Compound  Symmetry  System  Method  Remark  Result
Al1 Rh1  Pm-3m, cubic  He diffusing interstitially, at 1 bar He, assuming a dilute solution and no compound formation  r2SCAN + harmonic transition-state theory  not checked against measurements  log₁₀ of the permeability Φ (atoms m⁻¹ s⁻¹) at 100 °C -64.7; log₁₀ of the permeability Φ (atoms m⁻¹ s⁻¹) at 400 °C -28.2; log₁₀ of the permeability Φ (atoms m⁻¹ s⁻¹) at 800 °C -11.2
amorphous Ga-Zn mixed oxide with a molar Ga-to-Zn ratio of 1:5  -  O atom (bonded to 4 Zn; 2.11 Å from the defect) at interstitial H (charge -1; as a hydroxyl; nearest metals Zn at 2.3 Å, Zn at 2.3 Å, Zn at 2.4 Å, Zn at 2.4 Å and Zn at 2.5 Å)  LAK on r2SCAN geometries  such values missed their lab check; a learned potential made the glass; it may ionize in a larger cell; metals trap two of the electrons, and in HSE06 such forms are almost never as stable as charge +1; includes a lasting rearrangement of the glass  NQCC C_Q for ¹⁷O 2.05 MHz
[CH3][N]1[SiH]2[N]([CH3])[C]12[CH3] adsorbed on Ni/Si-terminated NiSi(010) (axes b < a < c)  -  -  optB88-vdW//rev-vdW-DF2  the same calculation in rev-vdW-DF2 missed its lab check on binding energies; a pose with a barely broken bond is lower; some starts fell apart, so it may be short-lived  harmonic free energy of adsorption at 10 Pa and 200 °C -1.51 eV; harmonic free energy of adsorption at 10 Pa and 300 °C -1.15 eV; harmonic free energy of adsorption at 10 Pa and 400 °C -0.81 eV
PbZrO3  Pbam  vanadium (V, which isn't a vacancy) on Pb's site, on the 4h site with 8 O neighbours at a mean 2.73 Å, in the growth that favours it most, with chemical potentials relative to the elements of -3.65 eV for V and 0 eV for Pb  r2SCAN with HSE06 band edges  not checked against measurements  defect formation energy ΔH_D,q (q = +3, E_F = E_V) -3.39 eV; defect formation energy ΔH_D,q (q = +2, E_F = E_V) -1.67 eV; defect formation energy ΔH_D,q (q = +1, E_F = E_V) 0.36 eV; defect formation energy ΔH_D,q (q = 0, E_F = E_V) 3.01 eV; defect formation energy ΔH_D,q (q = -1, E_F = E_V) 6.60 eV; defect formation energy ΔH_D,q (q = -2, E_F = E_V) 10.06 eV
polar orthorhombic (Pca21) Hf0.5Zr0.5O2 with Ba on 6.25% of the cation sites and Nb on 12.5% of the cation sites  -  stress-free, one quasi-random Hf13Zr13Nb4Ba2O64 cell  DFT (LDA)  not checked against measurements  Hill average of the bulk modulus, K_H 201 GPa; VRH shear modulus 98 GPa
bare Ru(0001)  -  band of the C-H stretch of CH3 bonded to N (mixed with the antisymmetric C-H stretch of CH3 bonded to N; the 3rd highest in wavenumber of 7 such; one mode per cell) at the reacting site after the step Ta(NMe2)5 → Ta(NMe2)4* + NMe2*, 1.0 nm² cell  r2SCAN+rVV10  not checked against measurements; the product may have lower forms  IR intensity per cell from the dynamic dipole normal to the surface 16 km/mol
bare Si(100), with buckled dimers (p(2×2))  -  one impact of a neutral 25 eV Kr atom, incident along the normal, aimed at a point 0.1 Å from the highest Si atom, on a line that passes 0.10 Å from Si at the top and 1.82 Å from Si 1.4 Å below the top, slab at 0 K, depths below the host's highest atom, negative above it  r2SCAN molecular dynamics  one trajectory, not a mean  slab kinetic energy at 1.3 fs 0.00 eV; slab kinetic energy at 9.9 fs 0.00 eV; slab kinetic energy at 18.5 fs 0.03 eV; slab kinetic energy at 27.4 fs 0.48 eV; slab kinetic energy at 37.3 fs 5.76 eV; slab kinetic energy at 51.5 fs 15.15 eV
Ga-doped tetragonal (P42/nmc) Hf0.75Zr0.25O2 with Ga on 12.5% of cation sites and compensating vacancies on 3.12% of O sites  -  cell and ions relaxed to zero stress, single Hf21Zr7Ga4O62 SQS cell  DFT (r2SCAN)  the same calculation in r2SCAN+rVV10 missed its lab check; the tetragonal cell is distorted, and is tetragonal only on average  energy difference from the polar Pca2_1 phase, E − E(Pca2_1) -27.4 meV per formula unit
gas-phase dissociative electron attachment e⁻ + CrCp(CO)(NO) → Cr(CO)(NO)⁻ + Cp  -  -  r2SCAN-D4//ωB97X-D3(BJ)  not checked against measurements; a ground state's spin is unsure  thermochemical threshold at 0 K 2.88 eV
ordered Mg0.125Zn0.875Se  F-43m, cubic  Mn(Mg), chemically ordered alloy  DD-RSH-CAM  this method missed its lab check  sole stable charge state 0.00 e
amorphous InGaZnO4 of low density (5.24 g/cm³)  -  O atom (neighbours Ga at 1.92 Å (which has 4 O), In at 2.16 Å (4 O), In at 2.37 Å (6 O), Zn at 2.37 Å (4 O); 2.19 Å from the defect) at an O vacancy (charge +2; the missing O was bonded to 1 In and 2 Ga; nearest metals Ga at 1.9 Å, Ga at 2.0 Å, In at 2.6 Å, In at 3.0 Å and Zn at 3.5 Å), 1 eV broadening, energy scale calibrated to ZnO's measured peak  LAK with a full core hole on r2SCAN geometries  such values missed their lab check; a learned potential made the glass  O K-edge onset energy (σ = 0.25 Mb) 531.39 eV; centroid energy of the O K-edge absorption spectrum between 528 and 548 eV 537.89 eV; O K-edge NEXAFS peak position (1st of 2) 532.5 eV; O K-edge NEXAFS peak energy (2nd peak out of 2) 540.8 eV
wurtzite AlN  P63mc  O on N's site next to Ti on Al's site, charge +1, spin 1/2, about Cs symmetry, nucleus: Al with 4 N at 1.89 to 1.90 Å, 3.18 Å from the atom with the most spin, mean of 2 alike  PBEsol on HSE06 geometries  the isotropic part lacks core polarization  isotropic ²⁷Al HFCC 4.37 MHz; axial part b of the aluminum-27 hyperfine interaction (A∥ = A_iso + 2b) 0.75 MHz
Mo(100) + 10.1 Br/nm² (adsorbed on the bare surface)  -  lateral cell area of 0.79 nm²  r2SCAN+rVV10  r2SCAN+rVV10's magnetism here may be an artefact  mean net atomic charge (Bader) before modification, surface Mo that gains 3 added Br neighbors -0.10 e; mean Bader charge of surface Mo bonded to 3 added Br, after modification 0.42 e; mean Mo–Mo back-bond length before modification, for back bonds that stay intact, surface Mo bonded to 3 of the added Br 2.713 Å; mean interatomic distance along intact Mo–Mo back bonds in the modified surface, for surface Mo binding 3 added Br 2.919 Å
wurtzite GaN  P63mc  Mn on Ga's site next to interstitial H, charge 0, spin 5/2, about C3v symmetry, nucleus: N with 4 Ga at 1.99 to 2.00 Å and 1 Mn at 2.46 Å, 2.46 Å from the atom with the most spin  r2SCAN on HSE06 geometries  in a test radical the isotropic part was over 25% off the all-electron value  ¹⁴N isotropic hyperfine coupling constant 6.28 MHz; axial part b of the ¹⁴N hyperfine interaction (A∥ = a_iso + 2b) 0.52 MHz
amorphous In-Zn oxide (In:Zn = 1:2)  -  Zn atom (with a share of the trapped electrons; neighbours O at 1.93, 1.99 and 2.15 Å; nearest metal Zn at 2.36 Å; 2.96 Å from the defect) at interstitial H (charge -1; as a hydroxyl; nearest metals Zn at 2.2 Å, Zn at 2.5 Å, Zn at 2.6 Å, In at 2.8 Å and In at 2.9 Å)  LAK on r2SCAN geometries  such values missed their lab check; a learned potential made the glass; it may ionize in a larger cell; metals trap two of the electrons, and in HSE06 such forms are almost never as stable as charge +1  C_Q(⁶⁷Zn) 23.6 MHz; asymmetry parameter η of the electric field gradient tensor 0.44
N vacancy near the interface of SiO2 on Si3N4 (model 2)  -  in a-Si3N4 1.2 Å from interface 2, at a site bound to 3 Si, Fermi energy at the a-Si3N4 valence-band edge, against the isolated N2 molecule  hybrid DFT (HSE06)  one site in one model; the defect moves or rebonds away from this site; not checked against measurements  ΔE_f, charge state +1 1.77 eV
vacuum-separated ZrO2 (100) slab containing 6 cation planes and constructed from the non-centrosymmetric orthorhombic structure (space group Pca2_1)  -  polar c direction, nothing adsorbed, each 51 Å² 1×2 cell with 1 O vacancy and 1 Ba in place of Zr, Ba in the second cation plane from the top  LDA on r2SCAN+rVV10 geometries  the same calculation in r2SCAN+rVV10 missed its lab check; includes a lasting rearrangement of the host  ΔE(Ba, middle → segregated site), negative if favorable -0.855 eV per Ba
one adsorbed W atom on a (111)-oriented Pt substrate compressed by 1.5% along both in-plane directions  -  -  transition-state theory on PBEsol with r2SCAN+rVV10's prefactor  not checked against measurements  single-path hopping rate in the most favorable direction at 25 °C 1.4e+08 s⁻¹; single-path hopping rate in the most favorable direction at 100 °C 1.1e+09 s⁻¹; single-path hopping rate in the most favorable direction at 250 °C 1.2e+10 s⁻¹; single-path hopping rate in the most favorable direction at 400 °C 4.5e+10 s⁻¹
V_O near the SiO2/Si(111) interface  -  layer: amorphous SiO2, distance from interface 1: 4.5 Å, bonded atoms: 2 Si  hybrid DFT (HSE06)  one site in one model  net spin magnetic moment in charge state +2 0.00 Bohr magnetons; shortest Si···Si separation across the vacancy, charge state +2 4.41 Å
alpha-Al2O3  R-3c  Hf on Al's site next to Hf on Al's site, charge -1, spin 1/2, about Ci symmetry, nucleus: Al with 6 O at 1.85 to 1.99 Å, 3.57 Å from the atom with the most spin, mean of 2 alike  PBEsol on HSE06 geometries  the isotropic part lacks core polarization  isotropic ²⁷Al HFCC 11.1 MHz; axial part b of the aluminum-27 hyperfine interaction (A∥ = A_iso + 2b) 0.60 MHz
single In-for-Ti substitution 0.6 Å deep in the Si/Ti-terminated C54-TiSi2(131) slab  -  lattice parameters a < b < c, In moves off the lattice site on relaxation  RPBE on rescaled rev-vdW-DF2 geometries  the same calculation in rev-vdW-DF2 missed its lab check on pure metals  substitutional impurity formation energy (μ_In set by gaseous InH3 minus 3/2 H2, μ_Ti by bulk solid Ti) 0.56 eV; seg. energy (ref. like site at depth 4.6 Å, negative favors this site) -1.47 eV
amorphous In-Ga mixed oxide with a molar In-to-Ga ratio of 1:5  -  O atom (neighbours Ga at 1.88 Å (which has 5 O), Ga at 1.89 Å (5 O), Ga at 1.98 Å (4 O); 2.93 Å from the defect) at an O vacancy (charge 0; the missing O was bonded to 3 Ga; nearest metals Ga at 1.4 Å, Ga at 1.7 Å, Ga at 2.8 Å, Ga at 3.1 Å and Ga at 3.3 Å)  r2SCAN with a full core hole  such values missed their lab check; a learned potential made the glass; includes a lasting rearrangement of the glass  chemical shift of the O K absorption edge onset vs. the same atom with the defect absent -0.77 eV; defect-induced shift of the same atom's O K-edge absorption centroid 0.10 eV
ordered Hf0.5Zr0.5O2  Pc, monoclinic  Sr(Hf)-La(Zr) pair, polar orthorhombic phase, Hf and Zr in alternate (001) planes, charge -1, atom: Zr with 8 O at 1.99 to 2.56 Å, 3.8 Å from the defect  DFT (r2SCAN)  -  net Bader charge on Zr in the ground state 2.64 e; defect-induced change in the Bader charge on zirconium -0.03 e
amorphous In-Ga-Zn oxide (In:Ga:Zn = 1:1:2)  -  O atom (neighbours Zn at 1.89 Å (which has 4 O), Zn at 1.91 Å (4 O), In at 2.03 Å (6 O)), defect-free, quenched sample 5, 1 eV broadening, energy scale calibrated to ZnO's measured peak  r2SCAN with a full core hole  such values missed their lab check; a learned potential made the glass  O K-edge onset energy (σ = 0.25 Mb) 531.71 eV; centroid energy of the O K-edge absorption spectrum between 528 and 548 eV 538.66 eV; O K-edge NEXAFS peak position (1st of 5) 533.7 eV; O K-edge NEXAFS peak energy (2nd peak out of 5) 536.2 eV; position of the 3rd of 5 oxygen K-edge X-ray absorption peaks 538.3 eV; O K-edge NEXAFS peak position (4th of 5) 540.5 eV
c-BN  -  C(N)-C(N) pair, charge +1, spin 1/2, about C2v symmetry, nucleus: B with 4 N at 1.56 to 1.57 Å, 2.82 Å from the atom with the most spin  DD-PBE0 on HSE06 geometries  -  ¹¹B Fermi contact term A_iso -3.23 MHz; ¹¹B anisotropic hyperfine constant b (A∥ = a + 2b) -0.41 MHz; nuclear quadrupole coupling constant of ¹¹B -0.14 MHz; net spin within the atom's Voronoi cell -0.003 electrons
monoclinic HfO2  P21/c  Ta on Hf's site next to Y on Hf's site, charge +1, spin 1/2, about C1 symmetry, nucleus: O with 2 Hf at 2.14 to 2.15 Å and 1 Y at 2.37 Å, with the most spin  hybrid DFT (HSE06)  -  isotropic ¹⁷O hyperfine constant A_iso -44.5 MHz; axial component of the ¹⁷O hyperfine tensor, (A∥ − A_iso)/2 -118 MHz; electric quadrupole interaction constant eQV_zz/h of O-17 -14.2 MHz; η_Q 0.29; net spin within the atom's Voronoi cell 0.797 electrons; net s-electron spin within the atom's projector augmented-wave sphere 0.011 electrons
SiO2(101) (α-cristobalite, 4.9 single silanols/nm²)  -  band of the rock of CH3 bonded to C (mixed with the C-C stretch of CH3 bonded to C; the 3rd highest in wavenumber of 3 such; 2 modes per cell) at the reacting site after the step O-SiMe3* + AlMe2(OiPr) → O-AlMe(OiPr)* + SiMe4 (earlier: SiMe3(NMe2) binds at O-H and loses NMe2 as HNMe2), lateral cell size 1.6 nm²  r2SCAN+rVV10  not checked against measurements; the product may have lower forms  IR intensity per cell from the dynamic dipole normal to the surface 0.2 km/mol
Mo(C6H6)2* dissociating to Mo(C6H6)* + C6H6* on Mo/Si-terminated tetragonal MoSi2 (110)  -  -  harmonic transition-state theory on r2SCAN+rVV10//rev-vdW-DF2  the same calculation in rev-vdW-DF2 missed its lab check on barriers; DFT didn't follow the whole path  log₁₀ of the forward rate constant k_f (s⁻¹) at 200 °C -1.3; log₁₀ of the forward rate constant k_f (s⁻¹) at 300 °C 1.1; log₁₀ of the forward rate constant k_f (s⁻¹) at 400 °C 2.7; log10 k_b (s⁻¹ per site, unit coverages) at 300 °C -17.3; log10 of the reaction probability per incident gas molecule at 300 °C -7.2
stibnite Sb2S3  -  Ru(i)  r2SCAN+rVV10 with HSE06 band edges  a lower state may be missing  lower end of the stable charge-state range -4 e
amorphous In-Ga mixed oxide with a molar In-to-Ga ratio of 1:2  -  O atom (bonded to 2 In and 1 Ga; 2.99 Å from the defect) at an O vacancy with one H 4.3 Å away (charge +1; as H on metal; the missing O was bonded to 1 In and 2 Ga; the metals nearest to the vacant site are Ga at 1.9 Å, In at 2.0 Å, Ga at 2.3 Å, In at 2.9 Å and Ga at 3.5 Å)  DFT (r2SCAN)  such values missed their lab check; a learned potential made the glass  NQCC C_Q for ¹⁷O 5.10 MHz; asymmetry parameter η of the electric field gradient tensor 0.74
surface-hydroxylated m-ZrO2(001) having 7.5 bridging hydroxyls (OH) per nm² and then taking up 5.6 HF/nm²  -  removal of one surface atom as H2O(g), lateral cell area of 1.07 nm²  RPBE//r2SCAN+rVV10  not checked against measurements; a lower structure may exist; a rebuilt layer, which a real surface needn't reach; an upper bound  ΔE_rem (minimum over sites found, any ligands supplied by the surface) 0.13 eV
sphalerite-type CdTe  -  Cl(i)  hybrid DFT (HSE06)  -  r_min(Cl–Cd), charge state q = +1 2.57 Å